rev-vdW-DF2 predicts that the transition state for B diffusion into the ferromagnetic Ni(111) surface (boron coverage 2.1 nm⁻², connecting the most favorable sites on the surface and at most 2.15 Å beneath it) has a perpendicular height of boron measured from the outermost atoms of the clean surface of 0.83 Å, a minimum B–Ni interatomic distance of 1.77 Å, a partial charge on B from Bader analysis of 0.19 e and a magnetic moment change of the slab of -1.8 μ_B.